Sc$_{4}$In$_{3}$N$_{7}$ (C2/m, #12) / DFT (PBEsol) (remark: doubtful) / direction-averaged hole mass m$_{h}$ (harmonic mean) 0.682 m0
SnO (Cmc2$_{1}$, #36) / HSE06@PBE / calculated direct band gap 2.396 eV; vs lab value: SnO (P4/nmm): smallest direct gap 2.27 eV
GePbC (P3m1) / MACE-MPA-0 (machine-learned potential) / Hill shear modulus 10.96 GPa / Young's modulus (Voigt–Reuss–Hill average) 30.91 GPa / single-crystal elastic constant C11 95.43 GPa / single-crystal elastic constant C12 41.68 GPa / single-crystal elastic constant C13 40.49 GPa / single-crystal elastic constant C33 81.89 GPa
Sn$_{2}$GeSiO$_{8}$ (Pmmm, #47), +2% isotropic strain within the (100) plane / r2SCAN meta-GGA / average volume per atom 11 Å3/atom
InGa$_{3}$Se$_{4}$ (P3m1, #156) / PBE0@PBE / calculated bandgap 2.0 eV
In4Sb3P (P-43m) / optB88-vdW / E$_{f}$ -0.1 eV atom⁻¹
HfTe$_{2}$, 2D sheet / r2SCAN meta-GGA / electron affinity 4.7 eV
Hf$_{3}$Ti$_{3}$C$_{4}$ (P3m1, #156) / DFT (PBEsol) / E$_{f}$ -0.7 eV atom⁻¹